- R3m phase of InGaZnO4 with zirconium impurities occupying 4% of the gallium lattice sites (4.9×10²⁰ per cm³), layered Ga/Zn ordering, periodically repeated neutral impurities, r2SCAN lattice of the pure host crystal, spin-orbit coupling not included: TASK on r2SCAN geometries (remark: not checked against measurements) mean energy of the second-lowest Zr d level in the conduction band (above the valence band edge) 5.68 eV, bottom of the second-lowest Zr d level in the conduction band (above the valence band edge) 5.65 eV, top of the second-lowest Zr d level in the conduction band (above the valence band edge) 5.72 eV, filling of the second-lowest Zr d level in the conduction band 0.0 %, share on Zr of the second-lowest Zr d level in the conduction band 54 %
- β-Ga2O3:Zr (C2/m) with [Zr] = 3.2×10²¹ cm⁻³ (8.33% of the Ga sites), r2SCAN cell dimensions of the dopant-free crystal, periodic neutral dopants on 6-coordinate sites with O ligands, spin-orbit effects excluded: r²SCAN (remark: not checked against measurements) mean energy of the second-lowest Zr d level in the conduction band (above the valence band edge) 5.46 eV, bottom of the second-lowest Zr d level in the conduction band (above the valence band edge) 5.11 eV, top of the second-lowest Zr d level in the conduction band (above the valence band edge) 5.84 eV, filling of the second-lowest Zr d level in the conduction band 0.0 %, share on Zr of the second-lowest Zr d level in the conduction band 68 %
- R3m phase of InGaZnO4 with zirconium impurities occupying 6.25% of the indium lattice sites (7.7×10²⁰ per cm³), layered Ga/Zn ordering, periodically repeated neutral impurities, r2SCAN lattice of the pure host crystal, spin-orbit coupling not included: TASK on r2SCAN geometries (remark: not checked against measurements) mean energy of the second-lowest Zr d level in the conduction band (above the valence band edge) 5.54 eV, bottom of the second-lowest Zr d level in the conduction band (above the valence band edge) 5.37 eV, top of the second-lowest Zr d level in the conduction band (above the valence band edge) 5.63 eV, filling of the second-lowest Zr d level in the conduction band 0.0 %, share on Zr of the second-lowest Zr d level in the conduction band 65 %
- ZnO (P63mc) at a doping level of 2.6×10²¹ cm⁻³ (6.25% substitution of Zn by Zr), periodically repeated neutral dopants, lattice constants fixed at the undoped r2SCAN values, no SOC: TASK on r2SCAN geometries (remark: not checked against measurements) mean energy of the second-lowest Zr d level in the conduction band (above the valence band edge) 5.14 eV, bottom of the second-lowest Zr d level in the conduction band (above the valence band edge) 4.49 eV, top of the second-lowest Zr d level in the conduction band (above the valence band edge) 7.20 eV, filling of the second-lowest Zr d level in the conduction band 0.0 %, share on Zr of the second-lowest Zr d level in the conduction band 59 %